Simulation summary

The (010) surface of HfZr2TiN4 (C2/m) (4.7 Å film) was studied in HSE06, where its near-Fermi-level density of states (DOS, window half-width ≈ 0.2 eV) equals 0.436 states/eV per atom.
Within r2SCAN+SOC, Ca3Ir2B (C2/c) (remark: doubtful: it includes the strain energy of another functional's geometry) is found to have an enthalpy of formation of -0.49 eV atom⁻¹.
Within r2SCAN+D3(BJ), Pb_Sn in Hf2SnS3Se3 (P3m1, #156) (1 of 4 replaced) is found to have a ΔE_sub of 1.28 eV.
Within r2SCAN, a (010)-oriented surface of HfTiSi2O8 (Immm, #71) (9.4 Å thick film) is found to have a surface energy per unit area of 1.13 J m-2.